DFT results

trigonal K2La2SSe3 (P3m1, #156) by DFT-PBEsol => ΔEf -1.8 eV per atom
monoclinic Be2Hg4Te5Se (Cm, #8) by DFT-PBEsol => ΔEf -0.2 eV per atom
trigonal rubidium aluminum molybdate (P-3m1, #164) by DFT (r2SCAN) => ΔEf -2.4 eV per atom
Y2AgGe (Amm2) by hybrid DFT (HSE06) => ΔEf -0.7 eV per atom
monoclinic Sc4SiSeS2 (P2/m, #10) by PET-OMat-S (machine-learned potential) => ΔEf -1.5 eV per atom
vacancy-ordered double perovskite cesium zirconium bromide (Fm-3m, #225) by DFT (r2SCAN) => ΔEf -2.1 eV per atom; vs measured: formation enthalpy -1665 kJ/mol (298 K)
hexagonal SbCu (P63/mmc, #194) by MS2 => ΔEf 0.0 eV per atom
monoclinic Ti-V compound TiV (P21/m, #11) by hybrid DFT (HSE06) (remark: doubtful: it includes the strain energy of another functional's geometry) => ΔEf 0.1 eV per atom
MgCu2In2S5 (Cm) by DFT-PBEsol => ΔEf -0.7 eV per atom
tetragonal tantalum silver germanide (TaAgGe2) (P4/nmm, #129) by PET-OMat-S (machine-learned potential) => ΔEf 0.0 eV per atom
trigonal SnVS3Se (P3m1, #156) by rVV10 => ΔEf -0.6 eV per atom
rhombohedral tin lead oxide (SnPbO3) (R3, #146) by SevenNet-0 (machine-learned potential) => ΔEf -1.3 eV per atom
cubic calcium zinc oxide (CaZn3O4) (P-43m, #215) by DFT-PBEsol => ΔEf -1.8 eV per atom
tetragonal barium iridium zinc nitride (Ba2IrZnN) (P4/mmm, #123) by optB88-vdW => ΔEf -0.6 eV per atom
hexagonal titanium iridium germanide (TiIrGe) (P-6m2, #187) by PET-OMat-S (machine-learned potential) => ΔEf -0.7 eV per atom
monoclinic FrRbCuAgTe2 (C2/m, #12) by PET-MAD-S 1.6 (machine-learned potential) => ΔEf -0.7 eV per atom
rhombohedral Ga2PSb (R3m, #160) by DFT (LDA) => ΔEf -0.2 eV per atom
monoclinic Sr2ZnCdO2Se2 (Cm, #8) by hybrid DFT (HSE06) (remark: doubtful: it includes the strain energy of another functional's geometry) => ΔEf -1.8 eV per atom
trigonal tellurium disulfide (P-3m1, #164) by RPA@r²SCAN => ΔEf 0.0 eV per atom
rhombohedral SnGe4SSe4 (R3m, #160) by hybrid DFT (HSE06) => ΔEf -0.2 eV per atom
HfRh2Cu (P4/mmm) by DFT (LDA) => ΔEf -0.7 eV per atom
orthorhombic Ti-Mo-Al compound Ti3Mo3Al2 (Pmm2, #25) by r²SCAN+D3(BJ)+SOC => ΔEf -0.3 eV per atom
AgZnPO4 (I-4) by DFT (r2SCAN) => ΔEf -1.8 eV per atom
InZrCu4 (F-43m) by MACE-MPA-0 (machine-learned potential) => ΔEf -0.2 eV per atom
orthorhombic zinc platinum oxide (Zn2PtO4) (Cmmm, #65) by r²SCAN+D3(BJ) => ΔEf -1.2 eV per atom
orthorhombic Ir-Rh compound IrRh3 (Pmmm, #47) by DFT-PBEsol => ΔEf 0.0 eV per atom
tetragonal Zr-Ta-Pt compound Zr2Ta2Pt (I4/mmm, #139) by TM (remark: doubtful: it includes the strain energy of another functional's geometry) => ΔEf -0.4 eV per atom
rhombohedral indium gallium arsenide (InGa4As5) (R3m, #160) by rev-vdW-DF2 (remark: doubtful: it includes the strain energy of another functional's geometry) => ΔEf -0.3 eV per atom
orthorhombic potassium sodium iodide (K2NaI3) (Immm, #71) by PET-OMat-S (machine-learned potential) => ΔEf -1.5 eV per atom
trigonal Sn5Ge4C3 (P3m1, #156) by hybrid DFT (HSE06) (remark: doubtful: it includes the strain energy of another functional's geometry) => ΔEf 0.6 eV per atom
BaScSi (P4/nmm) by hybrid DFT (HSE06) => ΔEf -0.5 eV per atom
trigonal cesium potassium iodide (Cs2KI3) (P-3m1, #164) by PET-MAD-S 1.6 (machine-learned potential) => ΔEf -1.9 eV per atom